DFT results

At the r²SCAN level, N-site O in N₆Sc₈Zr (space group R3̄) (16.7% O doping) shows a unit-cell parameter a of 5.573 Å, a lattice parameter c of 23.66 Å, an average distance from the dopant site to its 6 nearest neighbors of 2.263 Å and a relative variation of the volume per atom of -0.574 %.
According to r²SCAN, Ca₂Ir₄NiP₃ (space group P4̄m2) has a unit-cell parameter a of 4.065 Å and a lattice parameter c of 9.639 Å.
According to r²SCAN, O substituting for F (site 1 of 3) in CaPdF5 (space group C2/c) (5% O) has a unit-cell parameter a of 8.919 Å, a unit-cell edge length b of 6.515 Å and a lattice parameter c of 7.668 Å.
At the HSE level, P-site As in BaMg₂O₈P₂ (space group R3̄) (25% As doping) shows a unit-cell parameter a of 4.883 Å, a lattice parameter c of 23.61 Å, an average distance from the dopant site to its 4 nearest neighbors of 1.683 Å and a relative variation of the volume per atom of 2.139 %.
At the r²SCAN level, Al₅GaN₄P₂ (space group Cm) shows a unit-cell parameter a of 17.71 Å, a unit-cell edge length b of 3.357 Å and a lattice parameter c of 5.398 Å.
According to HSE, tetragonal perovskite HfO₃Sr has a unit-cell parameter a of 5.746 Å and a lattice parameter c of 8.288 Å.
At the r²SCAN level, KBaSb (space group P63/mmc) shows a unit-cell parameter a of 6.031 Å, a lattice parameter c of 7.449 Å, a ρ_calc of 4.220 g cm⁻³, an average distance from each atom to its closest neighbor of 3.563 Å and a separation of the closest pair of atoms of 3.482 Å.
At the r²SCAN level, Mo-site vanadium in Al₂MoO₆ (space group P4₂/mnm) (sublattice concentration 1/4) shows a unit-cell parameter a of 4.469 Å, a lattice parameter c of 8.547 Å, an average distance from the dopant site to its 6 nearest neighbors of 1.881 Å and a relative variation of the volume per atom of -1.046 %.
According to r²SCAN, Ga substituting for Ge in Pd7AlGe2 (space group I4/mmm) (1 in 6) has a unit-cell parameter a of 4.005 Å, a lattice parameter c of 19.44 Å, an average distance from the dopant site to its 8 nearest neighbors of 2.517 Å and a relative variation of the volume per atom of -0.029 %.
According to r²SCAN, NiRh₂Zn₄ (space group I4/mmm) has a unit-cell parameter a of 5.736 Å and a lattice parameter c of 6.014 Å.
According to r²SCAN, HgSe₆Sn₅ (space group C2/m) has a unit-cell parameter a of 7.307 Å, a unit-cell edge length b of 12.65 Å and a lattice parameter c of 7.329 Å.
According to rVV10, Bi-site Ge (site 3 of 4) in Bi₄S₂Sb₂Te₇ (space group P1) (sublattice concentration 1/8) has a unit-cell parameter a of 4.311 Å, a unit-cell edge length b of 11.38 Å, a lattice parameter c of 11.56 Å, an average distance from the dopant site to its 6 nearest neighbors of 2.995 Å and a relative variation of the volume per atom of -1.039 %.
According to r2SCAN+D3(BJ), AgBiBr₂S (space group Cmcm) has a unit-cell parameter a of 4.049 Å, a unit-cell edge length b of 13.98 Å and a lattice parameter c of 9.162 Å.
At the r²SCAN level, Heusler Cu₂InY (space group Fm3̄m) shows a unit-cell parameter a of 6.595 Å, a ρ_calc of 7.661 g cm⁻³, an average distance from each atom to its closest neighbor of 2.856 Å and a separation of the closest pair of atoms of 2.856 Å. When it is measured, a = 6.601 Å (MnCu2Al type).
At the r²SCAN level, Zn-site Sn in Cu₆PdZn (space group P6̄m2) (sublattice concentration 1/6) shows a unit-cell parameter a of 5.189 Å, a lattice parameter c of 4.232 Å, an average distance from the dopant site to its 12 nearest neighbors of 2.669 Å and a relative variation of the volume per atom of 1.295 %.
At the GGA-PBEsol level, a (001) film of ZrGa2Al3 (about 12 Å thick (on the ordered crystal's own axes)) shows a unit-cell parameter a of 5.569 Å, a unit-cell edge length b of 9.291 Å, an average distance from each atom to its closest neighbor of 2.642 Å and a distance between the outermost atomic planes of 10.20 Å.
At the r²SCAN level, Al₉CuNiPt₄ (space group Cm) shows a unit-cell parameter a of 7.136 Å, a unit-cell edge length b of 4.120 Å and a lattice parameter c of 17.13 Å.
According to GGA-PBEsol, Cu-site Fe (4-fold site) in Al₄Cu₃La₂Pd (space group C222) (sublattice concentration 1/9) has a unit-cell parameter a of 6.083 Å, a unit-cell edge length b of 6.002 Å, a lattice parameter c of 10.04 Å, an average distance from the dopant site to its 4 nearest neighbors of 2.458 Å and a relative variation of the volume per atom of -0.659 %.
At the HSE level, MgSSe₂Zn₂ (space group I4̄m2) shows a unit-cell parameter a of 4.013 Å and a lattice parameter c of 17.17 Å.
At the r²SCAN level, CoFeGaTi (space group F4̄3m) shows a unit-cell parameter a of 5.758 Å, a ρ_calc of 8.086 g cm⁻³, an average distance from each atom to its closest neighbor of 2.493 Å and a separation of the closest pair of atoms of 2.493 Å.
According to r2SCAN+D3(BJ), Ga6TeSe2S3 (space group P3m1) has a unit-cell parameter a of 3.726 Å and a lattice parameter c of 23.81 Å.
According to r²SCAN, BaNbNiAs2 (space group I-4m2) has a unit-cell parameter a of 4.029 Å and a lattice parameter c of 13.70 Å.
According to r2SCAN+D3(BJ), Pt-site Be in sudovikovite (PtSe₂) (sublattice concentration 1/9) has a unit-cell parameter a of 3.713 Å, a lattice parameter c of 5.104 Å, an average distance from the dopant site to its 6 nearest neighbors of 2.439 Å and a relative variation of the volume per atom of -3.895 %.
At the r²SCAN level, Ga substituting for Cd in Cu2CdSiS4 (space group Pmn21) (1 in 4) shows a unit-cell parameter a of 7.678 Å, a unit-cell edge length b of 6.397 Å, a lattice parameter c of 6.208 Å, an average distance from the dopant site to its 4 nearest neighbors of 2.517 Å and a relative variation of the volume per atom of -0.295 %.